DFT results

aqueous [Pb(NH3)(OH)(H2O)2]⁺ (distorted seesaw, singlet) was studied in B3LYP-D4/C-PCM with no outer waters, where its lead–nitrogen bond distance for the ammine ligand equals 2.476 Å, its Pb–O(hydroxide) bond distance equals 2.233 Å, its shortest Pb–O(water) distance equals 2.661 Å and its greatest lead–oxygen bond length to an aqua ligand equals 2.668 Å.